Calculated properties

Zr–N bond-breaking reaction of ZrF3-NH2 (a cluster representing an oxidized zirconium nitride surface) with F⁻ in water, 3 further explicit waters, etchant at 1 mol/L, a path on which the metal first binds the new group; ωB97M-V/SMD//B3LYP-D4 (remark: this method missed its lab check; the metal has fewer neighbors than in many solids, so may react far more easily than its film; the metal may hold too few waters; ωB97M-V's barriers on metals are below measured ones); in vacuo electronic energy contribution to the free energy of activation at 25 °C 69.0 kJ mol⁻¹; implicit solvation contribution to the free energy barrier at 25 °C -28.5 kJ mol⁻¹; zero-point energy contribution to the Gibbs free energy of activation at 25 °C 2.1 kJ mol⁻¹; thermal correction to ΔH‡ at 25 °C (ZPE not included) -3.7 kJ mol⁻¹; entropic contribution (−TΔS‡) to the Gibbs free energy of activation at 25 °C 8.8 kJ mol⁻¹
breaking of the Si-O bond in a cluster model of SiO2, SiF3-OSi(OH)3, on reaction with HF2⁻ in the aqueous phase, 2 further explicit waters, etchant at 1 mol/L, associative path; ωB97M-V/SMD//B3LYP-D4 (remark: this method missed its lab check); in vacuo electronic energy contribution to the free energy of activation at 25 °C 107.3 kJ mol⁻¹; implicit solvation contribution to the free energy barrier at 25 °C -84.8 kJ mol⁻¹; zero-point energy contribution to the Gibbs free energy of activation at 25 °C -1.0 kJ mol⁻¹; thermal correction to ΔH‡ at 25 °C (ZPE not included) -3.1 kJ mol⁻¹; entropic contribution (−TΔS‡) to the Gibbs free energy of activation at 25 °C 7.3 kJ mol⁻¹
breaking of the Si-O bond in a cluster model of SiO2, Si(OH)3-OSi(OH)3, on reaction with HF in the aqueous phase, 1 further explicit water, etchant at 1 mol/L, associative path; ωB97M-V/SMD//B3LYP-D4 (remark: this method missed its lab check); in vacuo electronic energy contribution to the free energy of activation at 25 °C -18.7 kJ mol⁻¹; implicit solvation contribution to the free energy barrier at 25 °C 26.3 kJ mol⁻¹; zero-point energy contribution to the Gibbs free energy of activation at 25 °C 8.9 kJ mol⁻¹; thermal correction to ΔH‡ at 25 °C (ZPE not included) -4.4 kJ mol⁻¹; entropic contribution (−TΔS‡) to the Gibbs free energy of activation at 25 °C 53.9 kJ mol⁻¹
aqueous cleavage of the Zn-O bond of Zn(OH)(H2O)2-OZn(OH)(H2O)2 (a cluster model of an oxide of In, Ga, Zn or Sn, such as IGZO or ITO) by HF2⁻ with NH4⁺, 3 further explicit waters, etchant at 1 mol/L, its parts already together, a path on which the metal first binds the new group; ωB97M-V/SMD//B3LYP-D4 (remark: this method missed its lab check; the metal has fewer neighbors than in many solids, so may react far more easily than its film; the metal may hold too few waters; ωB97M-V's barriers on metals are below measured ones; forms with a further bridge, which can be much lower, were left out); in vacuo electronic energy contribution to the free energy of activation at 25 °C 57.2 kJ mol⁻¹; implicit solvation contribution to the free energy barrier at 25 °C 2.0 kJ mol⁻¹; zero-point energy contribution to the Gibbs free energy of activation at 25 °C -1.2 kJ mol⁻¹; thermal correction to ΔH‡ at 25 °C (ZPE not included) -3.2 kJ mol⁻¹; entropic contribution (−TΔS‡) to the Gibbs free energy of activation at 25 °C 8.2 kJ mol⁻¹
Ga-N hydrolysis step in acidic wet etching of GaN (modeled by the Ga(OH)2(H2O)-NH2 cluster) with aqueous H3O⁺, 3 further explicit waters, etchant at 1 mol/L, hydrolysis; ωB97M-V/SMD//B3LYP-D4 (remark: this method missed its lab check; the metal has fewer neighbors than in many solids, so may react far more easily than its film; the metal may hold too few waters; ωB97M-V's barriers on metals are below measured ones); in vacuo electronic energy contribution to the free energy of activation at 25 °C 20.2 kJ mol⁻¹; implicit solvation contribution to the free energy barrier at 25 °C 28.4 kJ mol⁻¹; zero-point energy contribution to the Gibbs free energy of activation at 25 °C -3.1 kJ mol⁻¹; thermal correction to ΔH‡ at 25 °C (ZPE not included) -1.8 kJ mol⁻¹; entropic contribution (−TΔS‡) to the Gibbs free energy of activation at 25 °C 6.6 kJ mol⁻¹
aqueous oxidation of the Si-Si bond of SiH(OSiH3)2-SiH3 (a cluster model of silicon's native oxide) by H2O2 with F⁻, 3 further explicit waters, etchant at 1 mol/L, its parts already together, multistep oxidation; ωB97M-V/SMD//B3LYP-D4 (remark: this method missed its lab check); in vacuo electronic energy contribution to the free energy of activation at 25 °C -50.0 kJ mol⁻¹; implicit solvation contribution to the free energy barrier at 25 °C 69.5 kJ mol⁻¹; zero-point energy contribution to the Gibbs free energy of activation at 25 °C -2.1 kJ mol⁻¹; thermal correction to ΔH‡ at 25 °C (ZPE not included) -0.2 kJ mol⁻¹; entropic contribution (−TΔS‡) to the Gibbs free energy of activation at 25 °C 56.2 kJ mol⁻¹
breaking of the Si-O bond in a cluster model of SiO2, Si(OH)2F-OSiH3, on reaction with HF2⁻ in the aqueous phase, no further explicit waters, etchant at 1 mol/L, associative path; ωB97M-V/SMD//B3LYP-D4 (remark: this method missed its lab check; with so few waters the barrier may be far off); in vacuo electronic energy contribution to the free energy of activation at 25 °C 33.3 kJ mol⁻¹; implicit solvation contribution to the free energy barrier at 25 °C -11.0 kJ mol⁻¹; zero-point energy contribution to the Gibbs free energy of activation at 25 °C 5.0 kJ mol⁻¹; thermal correction to ΔH‡ at 25 °C (ZPE not included) -3.5 kJ mol⁻¹; entropic contribution (−TΔS‡) to the Gibbs free energy of activation at 25 °C 10.1 kJ mol⁻¹
NH3-assisted hydrolysis of the B-O bond in BF2-OSi(OH)3 (a borosilicate glass cluster model) in aqueous solution, 3 further explicit waters, etchant at 1 mol/L, associative path; ωB97M-V/SMD//B3LYP-D4 (remark: this method missed its lab check; rough, as its top isn't a saddle); in vacuo electronic energy contribution to the free energy of activation at 25 °C 37.9 kJ mol⁻¹; implicit solvation contribution to the free energy barrier at 25 °C 57.0 kJ mol⁻¹; zero-point energy contribution to the Gibbs free energy of activation at 25 °C -8.0 kJ mol⁻¹; thermal correction to ΔH‡ at 25 °C (ZPE not included) 1.4 kJ mol⁻¹; entropic contribution (−TΔS‡) to the Gibbs free energy of activation at 25 °C -5.6 kJ mol⁻¹
aqueous cleavage of the Si-O bond of Si(OH)-O at a corner of the cube Si8O12, whose other corners bear H (a cluster model of SiO2) by F⁻, 3 further explicit waters, etchant at 1 mol/L, associative path; ωB97M-V/SMD//B3LYP-D4 (remark: this method missed its lab check); in vacuo electronic energy contribution to the free energy of activation at 25 °C -115.3 kJ mol⁻¹; implicit solvation contribution to the free energy barrier at 25 °C 99.9 kJ mol⁻¹; zero-point energy contribution to the Gibbs free energy of activation at 25 °C 13.3 kJ mol⁻¹; thermal correction to ΔH‡ at 25 °C (ZPE not included) -4.3 kJ mol⁻¹; entropic contribution (−TΔS‡) to the Gibbs free energy of activation at 25 °C 68.4 kJ mol⁻¹
Si–N bond breaking mediated by two HF in the SiCN model compound Si(CH2SiH3)(OH)2-NHSiH3 in water, 3 further explicit waters, etchant at 1 mol/L, its parts already together, associative path; ωB97M-V/SMD//B3LYP-D4 (remark: this method missed its lab check; ωB97M-V's Si-N barriers are far below those from measured etch rates); in vacuo electronic energy contribution to the free energy of activation at 25 °C -2.6 kJ mol⁻¹; implicit solvation contribution to the free energy barrier at 25 °C -23.9 kJ mol⁻¹; zero-point energy contribution to the Gibbs free energy of activation at 25 °C 12.1 kJ mol⁻¹; thermal correction to ΔH‡ at 25 °C (ZPE not included) -0.1 kJ mol⁻¹; entropic contribution (−TΔS‡) to the Gibbs free energy of activation at 25 °C 55.0 kJ mol⁻¹
O–O-preserving pathway for Ti–N cleavage by H2O2(aq) in a TiF3-NHTi(OH)3 cluster representing the oxidized surface of titanium nitride, 3 further explicit waters, etchant at 1 mol/L, a path on which the metal first binds the new group; ωB97M-V/SMD//B3LYP-D4 (remark: this method missed its lab check; the metal has fewer neighbors than in many solids, so may react far more easily than its film; the metal may hold too few waters; ωB97M-V's barriers on metals are below measured ones; forms with a further bridge, which can be much lower, were left out); in vacuo electronic energy contribution to the free energy of activation at 25 °C 44.3 kJ mol⁻¹; implicit solvation contribution to the free energy barrier at 25 °C -13.1 kJ mol⁻¹; zero-point energy contribution to the Gibbs free energy of activation at 25 °C -0.9 kJ mol⁻¹; thermal correction to ΔH‡ at 25 °C (ZPE not included) -1.9 kJ mol⁻¹; entropic contribution (−TΔS‡) to the Gibbs free energy of activation at 25 °C 2.9 kJ mol⁻¹
the aqueous cleavage of the Al-P bond of AlCl2(H2O)-PH2 (a cluster model of AlP) by water, 3 further explicit waters, in pure water, hydrolysis; ωB97M-V/SMD//B3LYP-D4 (remark: this method missed its lab check; the metal has fewer neighbors than in many solids, so may react far more easily than its film; the metal may hold too few waters; ωB97M-V's barriers on metals are below measured ones); in vacuo electronic energy contribution to the free energy of activation at 25 °C 23.8 kJ mol⁻¹; implicit solvation contribution to the free energy barrier at 25 °C 20.9 kJ mol⁻¹; zero-point energy contribution to the Gibbs free energy of activation at 25 °C -9.9 kJ mol⁻¹; thermal correction to ΔH‡ at 25 °C (ZPE not included) -2.6 kJ mol⁻¹; entropic contribution (−TΔS‡) to the Gibbs free energy of activation at 25 °C 5.7 kJ mol⁻¹
oxidation of the Si-Si bond in the silicon cluster model SiH2(OH)-SiH3 by H2SO5 in aqueous solution, 3 further explicit waters, etchant at 1 mol/L, its parts already together, multistep oxidation; ωB97M-V/SMD//B3LYP-D4 (remark: this method missed its lab check); in vacuo electronic energy contribution to the free energy of activation at 25 °C 118.3 kJ mol⁻¹; implicit solvation contribution to the free energy barrier at 25 °C -81.6 kJ mol⁻¹; zero-point energy contribution to the Gibbs free energy of activation at 25 °C 1.9 kJ mol⁻¹; thermal correction to ΔH‡ at 25 °C (ZPE not included) 1.5 kJ mol⁻¹; entropic contribution (−TΔS‡) to the Gibbs free energy of activation at 25 °C 46.6 kJ mol⁻¹
the aqueous cleavage of the Si-O bond of Si(OH)2F-OSi(OH)3 (a cluster model of SiO2) by H3PO4, 6 further explicit waters, etchant at 1 mol/L, associative path; ωB97M-V/SMD//B3LYP-D4 (remark: this method missed its lab check); in vacuo electronic energy contribution to the free energy of activation at 25 °C -48.8 kJ mol⁻¹; implicit solvation contribution to the free energy barrier at 25 °C 16.9 kJ mol⁻¹; zero-point energy contribution to the Gibbs free energy of activation at 25 °C 17.5 kJ mol⁻¹; thermal correction to ΔH‡ at 25 °C (ZPE not included) -10.1 kJ mol⁻¹; entropic contribution (−TΔS‡) to the Gibbs free energy of activation at 25 °C 82.0 kJ mol⁻¹
Si-O bond-breaking step in wet etching of Sn silicate by aqueous OH⁻ (cluster model Si(OH)3-OSn(OH)3), 3 further explicit waters, etchant at 1 mol/L, associative path; ωB97M-V/SMD//B3LYP-D4 (remark: this method missed its lab check; the metal has fewer neighbors than in many solids, so may react far more easily than its film; the metal may hold too few waters; forms with a further bridge, which can be much lower, were left out); in vacuo electronic energy contribution to the free energy of activation at 25 °C 76.8 kJ mol⁻¹; implicit solvation contribution to the free energy barrier at 25 °C -6.7 kJ mol⁻¹; zero-point energy contribution to the Gibbs free energy of activation at 25 °C -5.3 kJ mol⁻¹; thermal correction to ΔH‡ at 25 °C (ZPE not included) -4.8 kJ mol⁻¹; entropic contribution (−TΔS‡) to the Gibbs free energy of activation at 25 °C 12.2 kJ mol⁻¹
reaction of SiF3–OSi(OH)3 (model compound for SiO2) with H3PO4 and the H3O⁺ ion that cleaves the Si–O linkage in water, 3 further explicit waters, etchant at 1 mol/L, its parts already together, associative path; ωB97M-V/SMD//B3LYP-D4 (remark: this method missed its lab check); in vacuo electronic energy contribution to the free energy of activation at 25 °C 11.6 kJ mol⁻¹; implicit solvation contribution to the free energy barrier at 25 °C -38.5 kJ mol⁻¹; zero-point energy contribution to the Gibbs free energy of activation at 25 °C 18.7 kJ mol⁻¹; thermal correction to ΔH‡ at 25 °C (ZPE not included) -6.0 kJ mol⁻¹